Calculated properties

With PBEsol, we obtain for the (0001) facet of hexagonal MoRu2 (P63/mmc) (6.5 Å thick) a surface energy per unit area of 2.6 J/m^2.